DFT results

CdHg2SnTe4 (I-4) | rev-vdW-DF2 | hole mass (harmonic mean over directions): 0.670 m_e
Mg3TaN3 (Cmcm) | r²SCAN+SOC (remark: doubtful: the gap is so narrow that the bands may be crossed or inverted) | calculated band gap: 0.06 eV